Computed values

DFT-PBE run on monoclinic BeLiSi3N5 (P2_1, monoclinic) finished: energy of formation = -1.11 eV per atom
HSEsol run on Lu2O2IBr (P4mm) finished: energy of formation = -2.98 eV per atom
DFT-PBE run on orthorhombic PtLaTe (Pnma, orthorhombic) finished: energy of formation = -1.06 eV per atom
DFT (r2SCAN) run on hexagonal CuCaP (P6_3/mmc, hexagonal) finished: energy of formation = -1.00 eV per atom
DFT (r2SCAN) run on monoclinic VRhO4 (P2/c, monoclinic) finished: energy of formation = -1.83 eV per atom
r2SCAN+rVV10 run on monoclinic PdS2 (Cc, monoclinic) finished: energy of formation = -0.33 eV per atom [measured: PdS2 (Pbca): formation enthalpy = -81.2 kJ/mol (298 K)]
DFT (r2SCAN) run on cubic ScLiRb2F6 (Fm-3m, cubic) finished: energy of formation = -3.60 eV per atom
r2SCANh run on double perovskite WZnSr2O6 (P2_1/c, monoclinic) finished: energy of formation = -2.70 eV per atom
DFT (r2SCAN) run on NaNi3ScO5 (P2/m) finished: energy of formation = -1.92 eV per atom
DFT (r2SCAN) run on rhombohedral CrYN2 (R-3m, rhombohedral) finished: energy of formation = -1.30 eV per atom
r2SCAN+rVV10 run on CsPbGdS4 (P21) finished: energy of formation = -1.25 eV per atom
DFT (r2SCAN) run on hexagonal In3Pd3La3H2 (P-62m, hexagonal), without spin polarization finished: energy of formation = -0.79 eV per atom
DFT-PBE run on trigonal AlZn2Ni3 (P-3m1, trigonal) finished: energy of formation = -0.38 eV per atom
DFT (r2SCAN) run on hexagonal SnRuSc (P-62m, hexagonal) finished: energy of formation = -0.52 eV per atom
DFT (r2SCAN) run on MoSi2-type FeAl2 (I4/mmm) finished: energy of formation = -0.26 eV per atom [measured: FeAl2 (P-1): formation enthalpy = -81.59 kJ/mol (298 K)]
r2SCAN+U run on monoclinic TaMnO3F (C2/m, monoclinic) finished: energy of formation = -2.97 eV per atom
r2SCAN+rVV10 run on monoclinic BaSi2S5 (C2, monoclinic) finished: energy of formation = -1.27 eV per atom
hybrid DFT (HSE06) run on MgPtO3 (P6322) finished: energy of formation = -1.23 eV per atom
DFT (r2SCAN) run on hexagonal YLiSb (P6_3/mmc, hexagonal) finished: energy of formation = -0.96 eV per atom
DFT-PBE run on rhombohedral Sc3ZrB4O12 (R32, rhombohedral) finished: energy of formation = -2.84 eV per atom
r2SCAN0 run on monoclinic AlPO4 (Cc, monoclinic) finished: energy of formation = -2.93 eV per atom [measured: AlPO4 (berlinite, P3121): formation enthalpy = -1733.4 kJ/mol, or -2.9942 eV/atom (298.15 K)]
r2SCAN+rVV10 run on tetragonal MnPbSrO4 (P4/mbm, tetragonal) finished: energy of formation = -2.21 eV per atom
DFT (r2SCAN) run on orthorhombic RhNiCr (Amm2, orthorhombic) finished: energy of formation = -0.06 eV per atom
DFT-PBE run on orthorhombic Fe2WB2 (Pmc2_1, orthorhombic) finished: energy of formation = -0.33 eV per atom
DFT (r2SCAN) run on tetragonal MoLaBaO4 (I4mm, tetragonal) finished: energy of formation = -2.81 eV per atom
DFT (r2SCAN) run on triclinic PdTlSb2O8 (P-1, triclinic) finished: energy of formation = -1.11 eV per atom
r2SCAN+rVV10 run on tetragonal AlInF4 (P-42_1m, tetragonal) finished: energy of formation = -3.19 eV per atom
r2SCAN+U run on rhombohedral ZnCeF6 (R-3, rhombohedral) finished: energy of formation = -3.42 eV per atom
r2SCAN+U run on tetragonal CrO5As (P4/n, tetragonal) finished: energy of formation = -1.53 eV per atom
DFT-PBEsol run on rhombohedral Ru3Pr3I (R-3m, rhombohedral) finished: energy of formation = -0.34 eV per atom
r2SCAN+rVV10 run on rhombohedral AgRbBr2 (R-3m, rhombohedral), without spin polarization finished: energy of formation = -1.04 eV per atom
DFT-PBE run on LaUO4 (C2/c) finished: energy of formation = -3.40 eV per atom